Q: What does r2SCAN+rVV10 with HSE06 band edges give for In incorporated on the Cd sublattice in defect chalcopyrite Al2CdTe4?
A: The (+/0) donor level above the valence band is 1.85 eV, the (+/0) donor level below the conduction band is 0.72 eV, the (0/-) acceptor level above the valence band is 1.94 eV and the (0/-) acceptor level below the conduction band is 0.63 eV.

Q: What does r2SCAN with HSE06 band edges give for a S-on-In antisite defect in In3YS6 in P2_1/m (site multiplicity 2, Wyckoff letter e, coordinates 0.6 0.25 0.17)?
A: The zero-phonon line for electron capture in charge state +1 is 1.00 eV, the Franck-Condon shift d_FC for capture of an electron by a center of charge +1 is 0.93 eV, the avg. phonon energy (e⁻ capture at q = +1) is 15 meV, the lower limit of the Huang-Rhys parameter for electron capture at q = +1 is 60.8 and the classical barrier for nonradiative electron capture in the +1 charge state is 0.00 eV.

Q: What does HSE give for Dy incorporated on the Ge sublattice in GeSeS in P2_1/c (remark: further charges may be stable; 4f levels left out)?
A: The (3+/+) transition level above the valence band is 0.08 eV, the (3+/+) transition level below the conduction band is 2.53 eV, the (+/-) transition level above the valence band is 1.01 eV and the (+/-) transition level below the conduction band is 1.60 eV.

Q: What does r2SCAN with HSE06 band edges give for a Si self-interstitial in ZrSi2O6 in C2/c?
A: The zero-phonon line (ZPL) for hole capture at q = +1 is 4.32 eV, the Franck–Condon shift for hole capture at charge +1 is 1.68 eV, the avg. phonon energy (h⁺ capture at q = +1) is 52 meV, the lower-bound Huang-Rhys factor for capture of a hole by the defect with charge +1 is 32.5, the classical activation energy for non-radiative capture of a hole by the defect with charge +1 is 1.04 eV and the photoluminescence peak energy for radiative recombination of a valence-band hole with the defect in charge state +1 is 2.64 eV.

Q: What does r2SCAN with HSE06 band edges give for Al incorporated on the Zn sublattice in ZnCaSrP2 in Cmc2_1?
A: The (+/0) donor level above the valence band is 0.97 eV and the (+/0) donor level below the conduction band is 0.03 eV.

Task: estimate the r²SCAN result for the (001) surface of Tm3Os in Pnma (ending in 2 Tm over Tm).
Answer: WF 3.0 eV

Q: What does r²SCAN give for the (001) surface of Ba2TbNbO6 in I4/m (ending in O over 2 Ba, from the bulk band edges) (remark: 4f levels left out)?
A: The EA is 0.6 eV.

Q: What does r²SCAN give for a (010)-oriented MgAlO5P surface in P2_1/c (O-terminated, with O and AlO beneath)?
A: The shift of the outer O atoms toward the vacuum, relative to the slab midplane is 0.05 angstrom.